KY(CN2)2 in R-3m by r2SCAN meta-GGA -> magnetization M 0.00 μB per atom
Al2InY in #123 by DFT (PBE) -> magnetization M 0.00 μB per atom
S5Ta2Ti2 in #160 by r2SCAN+D4 -> magnetization M 0.00 μB per atom
Po5Sb2Sn2 in #164 by optB86b-vdW -> magnetization M 0.00 μB per atom
As2Cu2NaY in #164 by r2SCAN meta-GGA -> magnetization M 0.00 μB per atom
Cs3Ge4Ni in #59 by r2SCAN+rVV10 -> magnetization M 0.00 μB per atom
Ag7Ca3Ga2 in #166 by r2SCAN meta-GGA -> magnetization M 0.00 μB per atom
F6InSiTl in #156 by r2SCAN+rVV10 -> magnetization M 0.00 μB per atom
BiCsSe2 in #166 by r2SCAN+rVV10 -> magnetization M 0.00 μB per atom
CsMgAuTe2 in I-4m2 by r2SCAN+rVV10 -> magnetization M 0.00 μB per atom
Ba3CdIn2 in P-3m1 by r2SCAN meta-GGA -> magnetization M 0.00 μB per atom
Br3Cl3Cs4Ge in #161 by r2SCAN meta-GGA -> magnetization M 0.00 μB per atom